Computed values

We ran PET-OMat-S (machine-learned potential) on AlCuIr (space group F-43m) and found that its GH is 3.16 GPa, its isotropic Young's modulus in the Voigt–Reuss–Hill (VRH) scheme is 9.42 GPa, its single-crystal elastic constant C11 is 161.4 GPa, its single-crystal elastic constant C12 is 158.3 GPa, its single-crystal elastic constant C44 is 5.02 GPa and its Hill-averaged Poisson ratio is 0.490. When LaYRu6Si4 (space group Pmmm) is calculated with PET-OMat-S (machine-learned potential), the GH is 70.35 GPa and the isotropic Young's modulus in the Voigt–Reuss–Hill (VRH) scheme is 185.9 GPa. We ran MACE-MPA-0 (machine-learned potential) on Zn2CdMg2Se5 (space group Imm2) and found that its GH is 18.99 GPa, its isotropic Young's modulus in the Voigt–Reuss–Hill (VRH) scheme is 50.32 GPa, its Hill-averaged Poisson ratio is 0.325, its aggregate compressional wave velocity VP is 4.110 km s⁻¹, its S-wave velocity of the polycrystalline material is 2.093 km s⁻¹ and its Debye characteristic temperature from elastic data is 234.8 K. When AlGa3InAs5 (space group Imm2) is calculated with SevenNet-0 (machine-learned potential), the GH is 24.31 GPa, the isotropic Young's modulus in the Voigt–Reuss–Hill (VRH) scheme is 63.55 GPa, the Hill-averaged Poisson ratio is 0.307, the theoretical Vickers hardness (Hv, empirical model) is 3.671 GPa, the aggregate compressional wave velocity VP is 4.242 km s⁻¹ and the S-wave velocity of the polycrystalline material is 2.239 km s⁻¹. When In4ZnMgO8 (space group F-43m) is calculated with SevenNet-0 (machine-learned potential), the GH is 48.46 GPa, the isotropic Young's modulus in the Voigt–Reuss–Hill (VRH) scheme is 129.4 GPa, the single-crystal elastic constant C11 is 180.3 GPa, the single-crystal elastic constant C12 is 106.1 GPa, the single-crystal elastic constant C44 is 57.96 GPa and the Hill-averaged Poisson ratio is 0.335. When Cd6As3Bi (space group R-3m) is calculated with MACE-MPA-0 (machine-learned potential), the GH is 6.57 GPa, the isotropic Young's modulus in the Voigt–Reuss–Hill (VRH) scheme is 18.51 GPa, the single-crystal elastic constant C11 is 65.56 GPa, the single-crystal elastic constant C12 is 45.54 GPa, the single-crystal elastic constant C13 is 30.28 GPa and the single-crystal elastic constant C33 is 26.86 GPa. We ran MACE-MPA-0 (machine-learned potential) on ZrAl2BaO6 (space group P4/mmm) and found that its GH is 109.7 GPa, its isotropic Young's modulus in the Voigt–Reuss–Hill (VRH) scheme is 272.2 GPa, its single-crystal elastic constant C11 is 286.4 GPa, its single-crystal elastic constant C12 is 153.6 GPa, its single-crystal elastic constant C13 is 100.5 GPa and its single-crystal elastic constant C33 is 298.6 GPa. We ran DFT (PBEsol) on SnCaS2 (space group Cmmm) and found that its GH is 33.12 GPa, its isotropic Young's modulus in the Voigt–Reuss–Hill (VRH) scheme is 84.23 GPa, its largest normal-mode wavenumber at the simulation cell's Brillouin-zone center is 238.7 cm⁻¹, its Hill-averaged Poisson ratio is 0.272, its aggregate compressional wave velocity VP is 5.137 km s⁻¹ and its S-wave velocity of the polycrystalline material is 2.877 km s⁻¹. When TiSiC2 (space group R3m) is calculated with MACE-MPA-0 (machine-learned potential), the GH is 59.42 GPa, the isotropic Young's modulus in the Voigt–Reuss–Hill (VRH) scheme is 158.4 GPa, the single-crystal elastic constant C11 is 285.8 GPa, the single-crystal elastic constant C12 is 155.2 GPa, the single-crystal elastic constant C13 is 85.35 GPa and the single-crystal elastic constant C33 is 230.1 GPa. When PdBaO2 (space group P4/mmm) is calculated with MACE-MPA-0 (machine-learned potential), the GH is 41.34 GPa, the isotropic Young's modulus in the Voigt–Reuss–Hill (VRH) scheme is 106.6 GPa, the largest normal-mode wavenumber at the simulation cell's Brillouin-zone center is 461.8 cm⁻¹, the Hill-averaged Poisson ratio is 0.289, the aggregate compressional wave velocity VP is 4.515 km s⁻¹ and the S-wave velocity of the polycrystalline material is 2.458 km s⁻¹. We ran PET-MAD-S 1.6 (machine-learned potential) on InKBr2 (space group P-3m1) and found that its GH is 7.41 GPa, its isotropic Young's modulus in the Voigt–Reuss–Hill (VRH) scheme is 19.45 GPa, its single-crystal elastic constant C11 is 22.95 GPa, its single-crystal elastic constant C12 is 13.28 GPa, its single-crystal elastic constant C13 is 13.26 GPa and its single-crystal elastic constant C33 is 30.57 GPa. When Ni2PdFe (space group R3m) is calculated with MACE-MPA-0 (machine-learned potential), the GH is 79.03 GPa, the isotropic Young's modulus in the Voigt–Reuss–Hill (VRH) scheme is 207.4 GPa, the single-crystal elastic constant C11 is 299.3 GPa, the single-crystal elastic constant C12 is 132.9 GPa, the single-crystal elastic constant C13 is 111.1 GPa and the single-crystal elastic constant C33 is 351.5 GPa. We ran DFT-LDA on In4S5Se (space group C2) and found that its GH is 24.42 GPa, its isotropic Young's modulus in the Voigt–Reuss–Hill (VRH) scheme is 66.70 GPa, its Hill-averaged Poisson ratio is 0.365, its aggregate compressional wave velocity VP is 4.669 km s⁻¹ and its S-wave velocity of the polycrystalline material is 2.150 km s⁻¹. When Al5As3Sb2 (space group Imm2) is calculated with SevenNet-0 (machine-learned potential), the GH is 24.50 GPa and the isotropic Young's modulus in the Voigt–Reuss–Hill (VRH) scheme is 64.53 GPa. We ran PET-OMat-S (machine-learned potential) on ScGaN2 (space group P4/mmm) (on the lattice of ScInN2) and found that its GH is 85.69 GPa, its isotropic Young's modulus in the Voigt–Reuss–Hill (VRH) scheme is 202.2 GPa, its single-crystal elastic constant C11 is 280.0 GPa, its single-crystal elastic constant C12 is -37.88 GPa, its single-crystal elastic constant C13 is 80.23 GPa and its single-crystal elastic constant C33 is 143.7 GPa. We ran PET-OMat-S (machine-learned potential) on V3ZrSi4 (space group Pmm2) (remark: doubtful: it relaxed to a cell whose proportions differ from the given one's by over 8%) and found that its GH is 54.71 GPa and its isotropic Young's modulus in the Voigt–Reuss–Hill (VRH) scheme is 145.4 GPa. We ran PET-OMat-S (machine-learned potential) on NbTa2P3 (space group P-6) and found that its GH is 36.55 GPa, its isotropic Young's modulus in the Voigt–Reuss–Hill (VRH) scheme is 101.7 GPa, its single-crystal elastic constant C11 is 180.2 GPa, its single-crystal elastic constant C12 is 153.8 GPa, its single-crystal elastic constant C13 is 115.9 GPa and its single-crystal elastic constant C33 is 275.5 GPa. We ran rev-vdW-DF2 on Pb3La (space group Pm-3m) and found that its GH is 16.77 GPa, its isotropic Young's modulus in the Voigt–Reuss–Hill (VRH) scheme is 44.87 GPa, its single-crystal elastic constant C11 is 59.25 GPa, its single-crystal elastic constant C12 is 39.54 GPa, its single-crystal elastic constant C44 is 23.94 GPa and its Hill-averaged Poisson ratio is 0.338. We ran MACE-MPA-0+D3(BJ) (machine-learned potential) on SnZrBa2O6 (space group P4/mmm) and found that its GH is 86.33 GPa, its isotropic Young's modulus in the Voigt–Reuss–Hill (VRH) scheme is 215.9 GPa, its single-crystal elastic constant C11 is 260.2 GPa, its single-crystal elastic constant C12 is 98.12 GPa, its single-crystal elastic constant C13 is 78.59 GPa and its single-crystal elastic constant C33 is 267.3 GPa. We ran SevenNet-l3i5 (machine-learned potential) on AlGa6Sb7 (space group R3) and found that its GH is 17.11 GPa, its isotropic Young's modulus in the Voigt–Reuss–Hill (VRH) scheme is 42.48 GPa, its single-crystal elastic constant C11 is 52.62 GPa, its single-crystal elastic constant C12 is 16.23 GPa, its single-crystal elastic constant C13 is 13.42 GPa and its single-crystal elastic constant C33 is 55.32 GPa. When Cd2STe (space group P3m1) is calculated with DFT (PBEsol) (remark: doubtful), the GH is 13.57 GPa, the isotropic Young's modulus in the Voigt–Reuss–Hill (VRH) scheme is 37.24 GPa, the single-crystal elastic constant C11 is 66.84 GPa, the single-crystal elastic constant C12 is 41.36 GPa, the single-crystal elastic constant C13 is 35.01 GPa and the single-crystal elastic constant C33 is 79.87 GPa. When antiperovskite Cr3GaN (space group Pm-3m) is calculated with MACE-MPA-0 (machine-learned potential), the GH is 75.26 GPa, the isotropic Young's modulus in the Voigt–Reuss–Hill (VRH) scheme is 201.8 GPa, the single-crystal elastic constant C11 is 351.9 GPa, the single-crystal elastic constant C12 is 140.2 GPa, the single-crystal elastic constant C44 is 59.71 GPa and the Hill-averaged Poisson ratio is 0.340. We ran SevenNet-0 (machine-learned potential) on MoSnCaO6 (space group P312) and found that its GH is 34.35 GPa, its isotropic Young's modulus in the Voigt–Reuss–Hill (VRH) scheme is 91.33 GPa, its single-crystal elastic constant C11 is 177.8 GPa, its single-crystal elastic constant C12 is 102.1 GPa, its single-crystal elastic constant C13 is 57.32 GPa and its single-crystal elastic constant C33 is 89.87 GPa. When YCuS2 (space group I-42d) is calculated with PET-MAD-S 1.6 (machine-learned potential), the GH is 7.97 GPa, the isotropic Young's modulus in the Voigt–Reuss–Hill (VRH) scheme is 22.99 GPa, the single-crystal elastic constant C11 is 69.46 GPa, the single-crystal elastic constant C12 is 62.94 GPa, the single-crystal elastic constant C13 is 63.04 GPa and the single-crystal elastic constant C33 is 95.05 GPa. When Al3CuNi4 (space group P4/mmm) is calculated with PET-OMat-S (machine-learned potential), the GH is 43.58 GPa, the isotropic Young's modulus in the Voigt–Reuss–Hill (VRH) scheme is 120.1 GPa, the single-crystal elastic constant C11 is 194.9 GPa, the single-crystal elastic constant C12 is 139.5 GPa, the single-crystal elastic constant C13 is 161.4 GPa and the single-crystal elastic constant C33 is 163.8 GPa. When CSi3 (space group P3m1) is calculated with PET-MAD-S 1.6 (machine-learned potential), the GH is 72.48 GPa, the isotropic Young's modulus in the Voigt–Reuss–Hill (VRH) scheme is 179.5 GPa, the single-crystal elastic constant C11 is 175.0 GPa, the single-crystal elastic constant C12 is 49.58 GPa, the single-crystal elastic constant C13 is 74.53 GPa and the single-crystal elastic constant C33 is 339.8 GPa. When Cs2WI6 (space group Fm-3m) is calculated with MACE-MPA-0 (machine-learned potential), the GH is 2.29 GPa, the isotropic Young's modulus in the Voigt–Reuss–Hill (VRH) scheme is 6.09 GPa, the single-crystal elastic constant C11 is 8.29 GPa, the single-crystal elastic constant C12 is 4.66 GPa, the single-crystal elastic constant C44 is 2.69 GPa and the Hill-averaged Poisson ratio is 0.327. When NiCu7 (space group C2/m) is calculated with PET-OMat-S (machine-learned potential), the GH is 55.42 GPa and the isotropic Young's modulus in the Voigt–Reuss–Hill (VRH) scheme is 148.2 GPa. We ran DFT (PBEsol) on CdSrNa2Sb2 (space group Pmc21) and found that its GH is 15.45 GPa, its isotropic Young's modulus in the Voigt–Reuss–Hill (VRH) scheme is 39.82 GPa, its Hill-averaged Poisson ratio is 0.289, its aggregate compressional wave velocity VP is 3.323 km s⁻¹ and its S-wave velocity of the polycrystalline material is 1.810 km s⁻¹. We ran PET-MAD-S 1.6 (machine-learned potential) on InAlAsBi (space group P3m1) and found that its GH is 23.40 GPa, its isotropic Young's modulus in the Voigt–Reuss–Hill (VRH) scheme is 60.68 GPa, its single-crystal elastic constant C11 is 84.67 GPa, its single-crystal elastic constant C12 is 37.21 GPa, its single-crystal elastic constant C13 is 24.75 GPa and its single-crystal elastic constant C33 is 104.7 GPa. When Li4GeCS6 (space group Cm) is calculated with PET-MAD-S 1.6 (machine-learned potential), the GH is 11.26 GPa, the isotropic Young's modulus in the Voigt–Reuss–Hill (VRH) scheme is 29.72 GPa, the Hill-averaged Poisson ratio is 0.320, the aggregate compressional wave velocity VP is 4.485 km s⁻¹, the S-wave velocity of the polycrystalline material is 2.308 km s⁻¹ and the Debye characteristic temperature from elastic data is 283.7 K. When Bi2Sb2Se3STe2 (space group R3m) is calculated with PET-OMAD-S+D3(BJ) (machine-learned potential), the GH is 25.28 GPa, the isotropic Young's modulus in the Voigt–Reuss–Hill (VRH) scheme is 64.13 GPa, the largest normal-mode wavenumber at the simulation cell's Brillouin-zone center is 222.3 cm⁻¹, the total energy with respect to the Pm-ordered phase is -1.749 meV/atom and the Hill-averaged Poisson ratio is 0.269.